{"compound": "gaseous Pd(allyl)", "system": "name: (allyl)palladium", "method": "ωB97M-V//ωB97X-D3(BJ)", "energy change on structural relaxation of the cation after vertical ionization [eV]": -0.22}
{"compound": "gaseous SiFBrI2", "system": "name: bromofluorodiiodosilane", "method": "ωB97M-V//ωB97X-D3(BJ)", "energy change on structural relaxation of the cation after vertical ionization [eV]": -0.45, "E(anion//anion) − E(anion//neutral) [eV]": -1.27}
{"compound": "gaseous Mo(C2H4)(CO)4", "system": "name: tetracarbonyl(ethylene)molybdenum", "method": "ωB97M-V//ωB97X-D3(BJ)", "energy change on structural relaxation of the cation after vertical ionization [eV]": -0.33, "E(anion//anion) − E(anion//neutral) [eV]": -0.42}
{"compound": "gaseous Rh(C5Me5)(CO)2", "system": "name: dicarbonyl(pentamethylcyclopentadienyl)rhodium", "method": "ωB97M-V//ωB97X-D3(BJ)", "energy change on structural relaxation of the cation after vertical ionization [eV]": -0.26}
{"compound": "gaseous Mo(PMe3)2", "system": "name: bis(trimethylphosphine)molybdenum", "method": "ωB97M-V//ωB97X-D3(BJ)", "energy change on structural relaxation of the cation after vertical ionization [eV]": -0.10}
{"compound": "gaseous InEtCl", "system": "name: chloro(ethyl)indium", "method": "ωB97M-V//ωB97X-D3(BJ)", "energy change on structural relaxation of the cation after vertical ionization [eV]": -0.98, "E(anion//anion) − E(anion//neutral) [eV]": -0.38}
{"compound": "gaseous Ir(Me-amd)(C2H4)2", "system": "name: (N,N'-dimethylacetamidinato)bis(ethylene)iridium", "method": "ωB97M-V//ωB97X-D3(BJ)", "energy change on structural relaxation of the cation after vertical ionization [eV]": -0.35}
{"compound": "gaseous SeMeBr", "system": "name: bromo(methyl)selenium", "method": "ωB97M-V//ωB97X-D3(BJ)", "energy change on structural relaxation of the cation after vertical ionization [eV]": -0.08, "E(anion//anion) − E(anion//neutral) [eV]": -1.26}
{"compound": "gaseous BiBr3", "system": "name: bismuth tribromide", "method": "ωB97M-V//ωB97X-D3(BJ)", "energy change on structural relaxation of the cation after vertical ionization [eV]": -0.49, "E(anion//anion) − E(anion//neutral) [eV]": -1.39}
{"compound": "gaseous Mo(CO)3(PMe3)", "system": "name: tricarbonyl(trimethylphosphine)molybdenum", "method": "ωB97M-V//ωB97X-D3(BJ)", "energy change on structural relaxation of the cation after vertical ionization [eV]": -0.41, "E(anion//anion) − E(anion//neutral) [eV]": -0.07}
{"compound": "gaseous RhCp(py)", "system": "name: (cyclopentadienyl)(pyridine)rhodium", "method": "ωB97M-V//ωB97X-D3(BJ)", "change in cation energy upon geometry optimization from the neutral structure (cation rearranges) [eV]": -1.07}
{"compound": "gaseous AlH2(NH2)", "system": "name: amidodihydridoaluminium", "method": "ωB97M-V//ωB97X-D3(BJ)", "energy change on structural relaxation of the cation after vertical ionization [eV]": -0.59}